Simulation summary

formula; space group; theory; reflectance at 555 nm [%]; reflectance contrast between polarisations at 555 nm [points]
LiHg₃; P6₃/mmc, #194; DFT (r2SCAN); 77; 3